Pd (Fm-3m), interstitial fluorine, in equilibrium with HF and H2 at 1 bar each, compound phases excluded | r2SCAN+rVV10 on rescaled r2SCAN geometries (remark: not checked against measurements; run without spin, though r2SCAN would give the crystal moments) | log10 of the equilibrium concentration of dissolved F in atoms per host atom at 100 °C: -55.0 | log10 of the equilibrium concentration of dissolved F in atoms per host atom at 400 °C: -32.4 | log10 of the equilibrium concentration of dissolved F in atoms per host atom at 800 °C: -21.8
tungsten carbide (WC) (P-6m2), interstitial fluorine, in equilibrium with HF and H2 at 1 bar each, compound phases excluded | PBEsol on rescaled r2SCAN geometries (remark: not checked against measurements) | log10 of the equilibrium concentration of dissolved F in atoms per host atom at 100 °C: -80.0 | log10 of the equilibrium concentration of dissolved F in atoms per host atom at 400 °C: -46.8 | log10 of the equilibrium concentration of dissolved F in atoms per host atom at 800 °C: -31.4